Calculated properties

r2SCAN run on hexagonal Ti₃C₂Sb (space group P6₃/mmc, no. 194) finished: specific surface energy of the easiest face in its most favourable termination = 0.06 J m⁻², electron work function for the energetically most favorable surface orientation and termination = 4.67 eV
r2SCAN run on cubic PaTiTc₂ (space group Fm3̄m, no. 225) finished: specific surface energy of the easiest face in its most favourable termination = 1.52 J m⁻²
r2SCAN run on tetragonal U₂Pt₂Sn (space group P4₂/mnm, no. 136) finished: specific surface energy of the easiest face in its most favourable termination = 1.14 J m⁻², electron work function for the energetically most favorable surface orientation and termination = 3.59 eV
r2SCAN+rVV10 run on triclinic CuTiF₆ (space group P1̄, no. 2) finished: specific surface energy of the easiest face in its most favourable termination = 0.32 J m⁻²